First-principles data

Tl3In2O5(OH)5 (Pmn21), (011) surface by r2SCAN+rVV10 (remark: may be polar) → γ$_{surf}$ 1.15 J/m2
Ag3In(PO4)2 (C2/m), (001) surface by r2SCAN → γ$_{surf}$ 0.57 J/m2
K$_{2}$Nb$_{5}$O$_{9}$ (P4/mmm, No. 123), (100) slab by r2SCAN → γ$_{surf}$ 1.13 J/m2
Be$_{5}$P$_{3}$ (I$\bar{4}$m2, No. 119), (107) slab by r2SCAN+rVV10 (remark: perhaps lowered by a distortion) → γ$_{surf}$ 0.40 J/m2
BeCo$_{2}$ (Pnma, No. 62), (011) slab by r2SCAN → γ$_{surf}$ 2.38 J/m2
MnCoAl (P4mm), (111) surface by r2SCAN → γ$_{surf}$ 2.21 J/m2
CuLuO$_{3}$ (P6$_{1}$22, No. 178), (10$\bar{1}$1) slab by r2SCAN+U (remark: may be polar) → γ$_{surf}$ 1.13 J/m2
Ag2MnCO2F6 (P-1), (011) surface by r2SCAN → γ$_{surf}$ 0.16 J/m2